orthorhombic CsLiPaS3 (space group Cmcm, no. 63) by r2SCAN+rVV10 → principal component of the electric field gradient at the cesium site 7.04 ×10²¹ V/m², Cs quadrupolar asymmetry parameter ηQ 0.11, size of the Cs NMR quadrupolar coupling CQ 0.584 MHz, highest NQR transition frequency for Cs 0.125 MHz, principal component of the electric field gradient at the lithium site 0.058 ×10²¹ V/m², Li quadrupolar asymmetry parameter ηQ 0.83
tetragonal Ca5Cu2Cd (space group I4/mcm, no. 140) by r2SCAN → principal component of the electric field gradient at the copper site -2.49 ×10²¹ V/m², Cu quadrupolar asymmetry parameter ηQ 0.33, size of the Cu NMR quadrupolar coupling CQ 13.2 MHz, highest NQR transition frequency for Cu 6.73 MHz, principal component of the electric field gradient at the cadmium site -2.99 ×10²¹ V/m², Cd quadrupolar asymmetry parameter ηQ 0.00
orthorhombic NbNiPd (space group Cmcm, no. 63) by r2SCAN → principal component of the electric field gradient at the niobium site 5.28 ×10²¹ V/m², Nb quadrupolar asymmetry parameter ηQ 0.15, size of the Nb NMR quadrupolar coupling CQ 40.8 MHz, highest NQR transition frequency for Nb 6.79 MHz, principal component of the electric field gradient at the nickel site -1.51 ×10²¹ V/m², Ni quadrupolar asymmetry parameter ηQ 0.32
tetragonal La2PdCuAs2O2 (space group P-4m2, no. 115) by r2SCAN → principal component of the electric field gradient at the lanthanum site 9.20 ×10²¹ V/m², La quadrupolar asymmetry parameter ηQ 0.00, size of the La NMR quadrupolar coupling CQ 45.8 MHz, highest NQR transition frequency for La 9.82 MHz, principal component of the electric field gradient at the copper site 1.13 ×10²¹ V/m², Cu quadrupolar asymmetry parameter ηQ 0.00
Hf5SnGe2 (space group I4/mcm) by r2SCAN → principal component of the electric field gradient at the tin site 3.74 ×10²¹ V/m², Sn quadrupolar asymmetry parameter ηQ 0.00, principal component of the electric field gradient at the germanium site 7.52 ×10²¹ V/m², Ge quadrupolar asymmetry parameter ηQ 0.60, size of the Ge NMR quadrupolar coupling CQ 35.6 MHz, highest NQR transition frequency for Ge 5.76 MHz
Sc2Mo (space group P4/nmm) by r2SCAN → principal component of the electric field gradient at the molybdenum site 6.82 ×10²¹ V/m², Mo quadrupolar asymmetry parameter ηQ 0.00, size of the Mo NMR quadrupolar coupling CQ 3.63 MHz, highest NQR transition frequency for Mo 1.09 MHz
triclinic C20H24Cl4N2O4Pd (space group P-1, no. 2) by r2SCAN+rVV10 → principal component of the electric field gradient at the nitrogen site 2.57 ×10²¹ V/m², N quadrupolar asymmetry parameter ηQ 0.97, size of the N NMR quadrupolar coupling CQ 1.27 MHz, highest NQR transition frequency for N 1.26 MHz
monoclinic C12H12CoN4O4 (space group C2/c, no. 15) by r2SCAN+rVV10 → principal component of the electric field gradient at the cobalt site 9.64 ×10²¹ V/m², Co quadrupolar asymmetry parameter ηQ 0.98, size of the Co NMR quadrupolar coupling CQ 97.9 MHz, highest NQR transition frequency for Co 18.8 MHz
rhombohedral Ni2Fe3P6TeO24 (space group R3, no. 146) by r2SCAN+U → principal component of the electric field gradient at the tellurium site -7.25 ×10²¹ V/m², Te quadrupolar asymmetry parameter ηQ 0.00
Mn2SnTe4 (space group Pnma) by r2SCAN+rVV10 → principal component of the electric field gradient at the tin site -0.78 ×10²¹ V/m², Sn quadrupolar asymmetry parameter ηQ 0.39
rhombohedral Na2Ta4O11 (space group R-3c, no. 167) by r2SCAN → principal component of the electric field gradient at the sodium site 0.41 ×10²¹ V/m², Na quadrupolar asymmetry parameter ηQ 0.00, size of the Na NMR quadrupolar coupling CQ 1.04 MHz, highest NQR transition frequency for Na 0.519 MHz
Mg3TeO6 (space group R-3) by r2SCAN → principal component of the electric field gradient at the magnesium site -0.98 ×10²¹ V/m², Mg quadrupolar asymmetry parameter ηQ 0.70, size of the Mg NMR quadrupolar coupling CQ 4.74 MHz, highest NQR transition frequency for Mg 1.32 MHz